Simulation summary

| Crystal | System | Theory | Remark | ⁶⁷Zn quadrupole coupling constant (C_Q) [MHz] |
|---|---|---|---|---|
| InGaZnO₄ in the amorphous state | Zn atom (bonded to 4 O; 3.66 Å from the defect) at an O vacancy holding one H (charge +1; as H on metal; the missing O was bonded to 2 Ga and 2 Zn; nearest metals Zn at 1.7 Å, Ga at 1.7 Å, Ga at 2.3 Å, Zn at 2.6 Å and Zn at 3.6 Å) | HSE06 on r2SCAN geometries | such values missed their lab check; a learned potential made the glass | 20.8 |